Task: estimate the r²SCAN result for La4Rh2In5 (space group P2/m).
Answer: ε_1 at 633 nm -6.1 and imaginary part of the dielectric function at 633 nm 17

Task: estimate the r²SCAN result for LiPb2SbS4 (space group Imma).
Answer: ε_1 at 633 nm 18 and imaginary part of the dielectric function at 633 nm 17

Q: What does r²SCAN give for SrPd2ZnAl (space group I-4m2)?
A: The ε_1 at 633 nm is -14 and the imaginary part of the dielectric function at 633 nm is 10.

Task: estimate the r²SCAN result for BaMg4Sn8 (space group I4/mmm).
Answer: ε_1 at 633 nm -21 and imaginary part of the dielectric function at 633 nm 27

Task: estimate the r²SCAN result for MgZrAgSn (space group Pmmm).
Answer: ε_1 at 633 nm 3.7 and imaginary part of the dielectric function at 633 nm 17

Task: estimate the r²SCAN result for SrNi4B (space group P6/mmm).
Answer: ε_1 at 633 nm -2.9 and imaginary part of the dielectric function at 633 nm 19

Task: estimate the r²SCAN result for Mg2IrSn2 (space group C2/m).
Answer: ε_1 at 633 nm -1.2 and imaginary part of the dielectric function at 633 nm 11

Q: What does r²SCAN give for Mn6FeRu (space group Cmmm)?
A: The ε_1 at 633 nm is 7.0 and the imaginary part of the dielectric function at 633 nm is 28.

Q: What does r²SCAN give for La2Ir4SnAs3 (space group P-4m2)?
A: The ε_1 at 633 nm is 2.2 and the imaginary part of the dielectric function at 633 nm is 17.

Q: What does r²SCAN give for CaAu3Sn2 (space group C2/m)?
A: The ε_1 at 633 nm is -9.3 and the imaginary part of the dielectric function at 633 nm is 24.

Q: What does r²SCAN give for CaIrO3 (space group P6322)?
A: The ε_1 at 633 nm is 3.3 and the imaginary part of the dielectric function at 633 nm is 0.13.

Q: What does r2SCAN+rVV10 give for LaScC (space group Pmmn)?
A: The ε_1 at 633 nm is 6.1 and the imaginary part of the dielectric function at 633 nm is 12.

Q: What does r²SCAN give for LaPd6Ge4 (space group P-6m2)?
A: The ε_1 at 633 nm is 0.18 and the imaginary part of the dielectric function at 633 nm is 17.

Task: estimate the r²SCAN result for HfCo3B2 (space group P6/mmm).
Answer: ε_1 at 633 nm -3.3 and imaginary part of the dielectric function at 633 nm 24

Task: estimate the r2SCAN+rVV10 result for Y4SbTeSe2 (space group P2/m).
Answer: ε_1 at 633 nm 0.55 and imaginary part of the dielectric function at 633 nm 4.8

Task: estimate the r2SCAN+rVV10 result for Ba2IrNSe (space group P4/mmm).
Answer: ε_1 at 633 nm 4.3 and imaginary part of the dielectric function at 633 nm 3.9

Q: What does r²SCAN give for Mg6AuZn2 (space group P-3m1)?
A: The ε_1 at 633 nm is -29 and the imaginary part of the dielectric function at 633 nm is 14.

Task: estimate the r²SCAN result for Pd4InGa3 (space group R3).
Answer: ε_1 at 633 nm 0.99 and imaginary part of the dielectric function at 633 nm 29

Q: What does r²SCAN give for Ti2Pd2Cu2InAl (space group P-4m2)?
A: The ε_1 at 633 nm is 2.7 and the imaginary part of the dielectric function at 633 nm is 14.

Task: estimate the r²SCAN result for MnCoNiSb (space group F-43m).
Answer: ε_1 at 633 nm 7.2 and imaginary part of the dielectric function at 633 nm 26

Task: estimate the r²SCAN result for MnRh3In2 (space group P-3m1).
Answer: ε_1 at 633 nm 0.85 and imaginary part of the dielectric function at 633 nm 19

Q: What does r²SCAN give for YAu2In3 (space group Pmc21)?
A: The ε_1 at 633 nm is -12 and the imaginary part of the dielectric function at 633 nm is 29.

Q: What does r²SCAN give for NbPdCu4 (space group F-43m)?
A: The ε_1 at 633 nm is 3.5 and the imaginary part of the dielectric function at 633 nm is 20.

Q: What does r²SCAN give for Pd3AuAl4 (space group R3)?
A: The ε_1 at 633 nm is 1.9 and the imaginary part of the dielectric function at 633 nm is 17.